TaTeS(001) slab (P2/m) | vdW-DF3-opt2 | work function: 4.78 eV
Re2B3(10-12) slab (P63/mmc) | r2SCAN | work function: 4.85 eV
Hf4ZrN5(310) slab (I4/m) | r2SCAN | work function: 2.15 eV
Ti2Mn3Ge(10-12) slab (P63/mmc) | r2SCAN | work function: 3.85 eV
MoCoB(112) slab (Pnma), non-spin-polarized | r2SCAN | work function: 4.81 eV
AlB2-type YB2 (P6/mmm), (11-22) surface | r2SCAN | work function: 3.02 eV
W2Si (Fddd), (101) surface | PBEsol | work function: 4.67 eV
AgSn2Se3(110) slab (Immm) | r²SCAN+rVV10 | work function: 4.55 eV
HfTiAs (Pnma), (101) surface | r2SCAN | work function: 3.78 eV
211 MAX phase Ta2AlC(10-10) slab | r2SCAN | work function: 4.01 eV
Hf2Ti3Ge4(11-1) slab (P21/c) | r2SCAN | work function: 4.43 eV
Sm2Ir2Ge(001) slab (Immm) | r2SCAN | work function: 2.20 eV
Cr3Si-type Nb3Pt(210) slab | r2SCAN | work function: 4.10 eV
V6Si5(001) slab (Ibam) | r2SCAN | work function: 3.82 eV
ErIrSi(201) slab (Pnma) | r2SCAN | work function: 3.67 eV
Nb3GaSi (Cmmm), (110) surface | r2SCAN | work function: 4.00 eV
TiNiSi-type MnNiSi(101) slab | r2SCAN | work function: 4.35 eV
BaZnIn(20-1) slab (C2/m) | r2SCAN | work function: 2.17 eV
Sc2PdGe (Fm-3m), (331) surface | r2SCAN | work function: 3.53 eV
CsCl-type ZrRu(100) slab | r2SCAN | work function: 3.34 eV
TiCoRuAl (F-43m), (110) surface, no spin | r2SCAN | work function: 4.52 eV
Ta2WB2 (P4/mbm), (100) surface | r2SCAN | work function: 4.28 eV
Y5Sb3(11-22) slab (P63/mcm) | PBEsol | work function: 3.25 eV
HfTi2Al5(101) slab (I4/mmm) | r2SCAN | work function: 4.21 eV